Q: What does r2SCAN give for tetragonal Ni3MoCa2P4 (space group P-4m2)?
A: The colour CIELAB (L*) is 75, the colour CIELAB (a*) is 4, the colour CIELAB (b*) is 5 and the colour CIELAB (C*) is 6.

Task: estimate the r2SCAN result for tetragonal Ru7Sr2B8 (space group P4_2/m).
Answer: nearest neighbours (B–B) 1.79 Å, nearest neighbours (Ru–B) 2.06 Å and nearest neighbours (Sr–Ru) 3.11 Å

Q: What does r2SCAN give for rhombohedral ZnCu2NiSc4 (space group R-3m)?
A: The field gradient Vzz (Ni) is 1.02 ×10²¹ V/m², the field gradient's asymmetry (Ni) is 0.00, the quadrupole coupling size (Ni) is 4.01 MHz, the highest NQR line (Ni) is 2.00 MHz, the field gradient Vzz (Cu) is 0.08 ×10²¹ V/m² and the field gradient's asymmetry (Cu) is 0.00.

Task: estimate the r2SCAN result for tetragonal In8PdMg2 (space group P4/mmm).
Answer: shear modulus 12.9 GPa, Young's modulus 35.8 GPa, Poisson ratio 0.39, density 6.90 g/cm³, hydrostatic bulk modulus 52.4 GPa and universal anisotropy index 0.08

Task: estimate the r2SCAN result for orthorhombic Co7Fe (space group Cmmm).
Answer: nearest neighbours (Co–Co) 2.46 Å and nearest neighbours (Fe–Co) 2.49 Å

Q: What does r2SCAN give for orthorhombic Sn2Mg3O7 (space group Cmc2_1)?
A: The mean Bader basin volume (Mg) is 5.0 Å³, the mean Bader basin volume (Sn) is 9.7 Å³ and the mean Bader basin volume (O) is 14.0 Å³.

Q: What does r2SCAN give for hexagonal Ag3Mg2La3 (space group P6_3/mcm)?
A: The mean Bader basin volume (La) is 28.5 Å³, the mean Bader basin volume (Mg) is 10.1 Å³ and the mean Bader basin volume (Ag) is 35.3 Å³.

Q: What does r2SCAN give for hexagonal TiPo (space group P6_3/mmc)?
A: The resistivity times mean free path along worst axis is 53.3 ×10⁻¹⁶ Ω m².

Task: estimate the r2SCAN result for LaIrIn (space group P-62m).
Answer: volume 23.3 Å³ per atom

Task: estimate the r2SCAN result for orthorhombic GaMn3Ti4 (space group Pmmm).
Answer: field gradient Vzz (Ga) 2.54 ×10²¹ V/m², field gradient's asymmetry (Ga) 0.58, quadrupole coupling size (Ga) 10.5 MHz and highest NQR line (Ga) 5.55 MHz

Task: estimate the r2SCAN+rVV10 result for orthorhombic rubidium thiocyanate (RbSCN) (space group Pnma).
Answer: quadrupole coupling size (S) 36.8 MHz and highest NQR line (S) 18.4 MHz

Task: estimate the r2SCAN result for orthorhombic W3V4Nb (space group Pmmm).
Answer: unscreened plasma energy of free electrons 6.78 eV, least unscreened plasma energy over polarisations 6.03 eV, lowest plasmon 11.99 eV, sunlight absorbed by an opaque piece 35 %, daylight through a 10 nm film 17 % and width of hyperbolic range 0.00 eV

Task: estimate the r2SCAN result for monoclinic Ga3In2Zn2 (space group C2/m).
Answer: mean Bader charge (Zn) -0.12 e, mean Bader charge (In) 0.25 e and mean Bader charge (Ga) -0.09 e

Task: estimate the r2SCAN+U result for orthorhombic Mo4Y4O11 (space group Pbam).
Answer: elastic constant (C11) 259 GPa, elastic constant (C12) 79.3 GPa, elastic constant (C13) 78.0 GPa, elastic constant (C22) 248 GPa, elastic constant (C23) 78.3 GPa and elastic constant (C33) 250 GPa

Q: What does r2SCAN+U shifted to the HSE06 gap give for Ca3Fe4Mo6O24 (space group P-1)?
A: The refractive index at long wavelengths is 2.09, the electronic permittivity is 4.38, the refractive index at 589 nm is 2.20, the birefringence at long wavelengths is 0.087, the birefringence at 589 nm is 0.314 and the onset of direct absorption at 1 per μm is 1.88 eV.

Task: estimate the r2SCAN result for SrRuPdSn2 (space group P4/nmm).
Answer: formation energy -0.50 eV per atom